Computed values

At the r²SCAN level, a $\mathrm{La_{Sr}}$ center in Ba$_2$SrB$_2$O$_6$ [R$\bar{3}$m] (on 1 of 4 sublattice sites) shows a lattice constant a of 5.488 Å, a lattice constant c of 19.21 Å, a mean distance from the doped site to its 6 nearest neighbours of 2.437 Å and a change in volume per atom of 1.095 %.
At the r²SCAN level, TiPt$_6$In [P4/mmm] shows a lattice constant a of 3.969 Å and a lattice constant c of 7.946 Å.
According to r²SCAN, Al substituting for Hg (site 1 of 3) in MgCd3Hg3S7 [P1] (1 in 6) has a lattice constant a of 4.149 Å, a lattice constant b of 9.253 Å, a lattice constant c of 10.10 Å, a mean distance from the doped site to its 4 nearest neighbours of 2.289 Å and a change in volume per atom of -0.920 %.
According to r²SCAN, A-type Y2O3 [P-3m1] has a lattice constant a of 3.656 Å and a lattice constant c of 5.846 Å.
At the r²SCAN level, a $\mathrm{Se_{As}}$ center in In$_2$AlN$_2$As [P3m1] (on 1 of 4 sublattice sites) shows a lattice constant a of 3.687 Å, a lattice constant c of 9.070 Å, a mean distance from the doped site to its 4 nearest neighbours of 2.517 Å and a change in volume per atom of 0.908 %.
At the r2SCAN+D3(BJ) level, a $\mathrm{P_{Se}}$ center in AlSeI [C2/m] (on 1 of 12 sublattice sites) shows a lattice constant a of 15.13 Å, a lattice constant b of 3.853 Å, a lattice constant c of 7.187 Å, a mean distance from the doped site to its 3 nearest neighbours of 2.316 Å and a change in volume per atom of -0.867 %.
According to r²SCAN, La$_2$Sb [P4/nmm] has a lattice constant a of 4.685 Å and a lattice constant c of 9.157 Å.
At the GGA-PBEsol level, Ca$_2$Ru$_2$O$_7$ [Imma] (remark: doubtful) shows a lattice constant a of 7.110 Å, a lattice constant b of 10.03 Å and a lattice constant c of 7.346 Å.
At the HSE level, a $\mathrm{Ru_{Si}}$ center in sinoite (Si$_2$N$_2$O) (Ru doping level: 25%) shows a lattice constant a of 9.278 Å, a lattice constant b of 5.544 Å, a lattice constant c of 4.924 Å, a mean distance from the doped site to its 4 nearest neighbours of 1.910 Å and a change in volume per atom of 6.455 %.
According to r²SCAN, a $\mathrm{I_{Se}}$ center in Y$_3$Sb$_2$Se [P$\bar{3}$m1] (on 1 of 4 sublattice sites) has a lattice constant a of 4.333 Å, a lattice constant c of 10.50 Å, a mean distance from the doped site to its 6 nearest neighbours of 3.174 Å and a change in volume per atom of 1.915 %.
At the r²SCAN level, a $\mathrm{Hf_{Sc}}$ center (next to 2 Cu and 10 Ga) in Sc$_3$Cu$_2$Ga$_9$ [C2/m] (on 1 of 6 sublattice sites) shows a lattice constant a of 10.62 Å, a lattice constant b of 11.67 Å, a lattice constant c of 3.983 Å, a mean distance from the doped site to its 12 nearest neighbours of 2.959 Å and a change in volume per atom of -0.297 %.
At the r²SCAN level, Re substituting for Ga (6-fold site) in Ga2GeO5 [Pnnm] (1 in 8) shows a lattice constant a of 8.070 Å, a lattice constant b of 8.278 Å, a lattice constant c of 5.973 Å, a mean distance from the doped site to its 6 nearest neighbours of 2.067 Å and a change in volume per atom of 1.509 %.